According to RPBE on r2SCAN geometries, Os solute in TaSi2 [P6_222, #180] (chemical-potential range limited by precipitation of the pure elements or by vacancies forming spontaneously, without other compounds as competing phases) (remark: not checked against measurements) has an equilibrium Ea for interstitial diffusion from the ground-state site, Ta-rich of 4.15 eV and an equilibrium Ea for interstitial diffusion from the ground-state site, Si-rich of 5.37 eV. At the DFT (r2SCAN) level, Rh solute in MoC [P-6m2, #187] (chemical-potential range limited by precipitation of the pure elements or by vacancies forming spontaneously, without other compounds as competing phases) (remark: not checked against measurements) shows an equilibrium Ea for interstitial diffusion from the ground-state site, Mo-rich of 8.18 eV and an equilibrium Ea for interstitial diffusion from the ground-state site, C-rich of 8.61 eV.